Measurements on the (001) surface of KCl (Fm-3m) find a surface energy of 0.11 J/m² (single crystal, (001) face, 298 K, in air, cleavage).
Q: What does r²SCAN give for the (001) facet of KCl (18.7 Å thin film) (remark: doubtful: it includes the strain energy of another functional's geometry)?
A: The surface energy per unit area is 0.15 J/m².

Task: estimate the PBE+D3(BJ) result for V_Se^× in PtSSe in C2/m (cell size N_atoms = 36).
Answer: mean outward NN displacement Δr around the defect -0.026 Å and largest host-atom relaxation distance 0.085 Å

Task: estimate the r²SCAN result for the (010) surface of YNbO4 in Imm2 (13.2 Å film).
Answer: mean nearest-neighbour (NN) spacing 1.935 Å, film thickness (nucleus to nucleus) 12.02 Å and shortest interatomic distance 1.713 Å

Task: estimate the PET-OMat-S (machine-learned potential) result for the (001) facet of rock salt InN (7.0 Å thin film).
Answer: surface energy per unit area 0.67 J/m²

Experimentally, V2O3 (R-3c) has a work function of 4.9 eV (average for clean surface).
Task: estimate the rev-vdW-DF2+U result for the (0001) surface of corundum V2O3 in R-3c (9.5 Å film) (remark: doubtful).
Answer: E_vac − E_F 3.10 eV

Q: What does r²SCAN give for Pd3PtGe2Si2 in Cm (remark: doubtful: it includes the strain energy of another functional's geometry)?
A: The mixing energy relative to Pd2GeSi and Pt2GeSi in the Cm structure is -10.82 meV/atom.

Q: What does PET-OMat-S+D3(BJ) (machine-learned potential) give for V_Cd^× (next to 2 Se and 2 Te) in Cd8SSeTe6 in Pmm2 (supercell size: 32 atoms, reference: pure elements)?
A: The defect formation energy is 2.29 eV.

Q: What does PET-OMat-S (machine-learned potential) give for FeCo8S8 in Fm-3m?
A: The volume per atom is 13.9 A^3/atom.